{"compound": "polar orthorhombic Pca2₁ HfO₂ with Sr on an Hf site paired with a vacant O site at the 180° domain wall on (010)", "system": "wall conserving the tetragonal pattern and polar-layer registry, q = 0 complex involving a 3-coordinate O site, at (0, 0, 0) and (0.25, -0.25, 0.25) in the paraelectric parent cell, one per 53 Å² of wall", "method": "r2SCAN+rVV10", "remark": "the defect changes its form as the wall passes", "smallest Sr bond length, most stable domain-wall configuration [Å]": 2.35, "Sr Bader charge at the energetically favored wall site [e]": 1.60, "d_min(Sr) in the preferred domain [Å]": 2.37, "Bader charge of Sr in its preferred domain [e]": 1.59}